Simulation summary

[r2SCAN meta-GGA] orthorhombic Ni2Ir (space group Pnma): volume = 12.0 Å3/atom